Computed values

When N_{Se} (next to 2 Pd and 1 Sn) in PdSnSe4 (C2/m, no. 12) (site fraction 1/24) is calculated with DFT (r2SCAN) (remark: doubtful: it includes the strain energy of another functional's geometry), the substitutional energy is 3.33 eV.
We ran DFT-LDA on Sb_{Sn} in Cu7Sn (Fm-3m, no. 225) (site fraction 1/4) (remark: doubtful: it includes the strain energy of another functional's geometry) and found that its substitutional energy is 0.18 eV.